DFT results

formula & space group & case & method & V/N [Å3/atom] \\
\hline
Ag-Cu-Sn compound Ag$_{2}$CuSn & #31 & (001) biaxial strain, ε = -1.2% & PBE & 18.0 \\